crystal; theory; remark; dielectric constant κ (static)
glassy 73.8HfO₂·23.6MgO·2.6Nb₂O₅; r2SCAN; a learned potential made the glass; 18.0
glassy 19.9Al₂O₃·4.3Ta₂O₅·75.8TeO₂; r2SCAN; a learned potential made the glass; 14.6
glassy 56SnO₂·29ZnO·15WO₃; r2SCAN; a learned potential made the glass; 14.2
glassy (ZnO)₀.₇₉(SnO₂)₀.₂₁; r2SCAN; a learned potential made the glass; 14.1
glassy Si₀.₈Y₀.₂O₀.₈₅₃N₀.₆₉₈; r2SCAN; a learned potential made the glass; 8.96
glassy 77.3ZnO·22.7Ga₂O₃; r2SCAN; a learned potential made the glass; 11.4
glassy 82SiO₂·6P₂O₅·8.7MgO·3.3K₂O; r2SCAN; a learned potential made the glass; 4.49
amorphous Hf56Si26La18 oxide; r2SCAN; a learned potential made the glass; 15.0
glassy Ge₃₂Se₄₇S₂₁; r2SCAN; a learned potential made the glass; 7.78
amorphous Sn42In27Ge25Ga6 oxide; r2SCAN; a learned potential made the glass; 13.5
glassy Si₀.₇₂Mg₀.₂₃B₀.₀₅O₀.₈₁₉N₀.₆₁₈; r2SCAN; a learned potential made the glass; 6.90
glassy (ZrO₂)₀.₉₂₅(Al₂O₃)₀.₀₄₃(La₂O₃)₀.₀₃₂; r2SCAN; a learned potential made the glass; 23.6